Computed values

## In2PSb (P-3m1, No. 164)
r2SCAN results
cell volume per atom: 24.4 Å3/atom

## BaCa6Mg2 (P4/mmm, No. 123), neutral Ca monovacancy (site 3 of 3), cell size N_atoms = 36
PBEsol results
N(E) within ~0.4 eV of E_F: 1.236 states/eV per atom

## LaCo2 (11-20) (P6/mmm, No. 191), 3.9 Å slab
HSE06 results
remark: doubtful: the cells may be in different spin or electronic states, so their differences needn't come from the stated change
net magnetic moment μ: 1.00 Bohr magnetons per atom

## In4Ga4As5Sb3 (Amm2, No. 38)
MACE-MPA-0 (machine-learned potential) results
formation energy from the elements: -0.21 eV atom⁻¹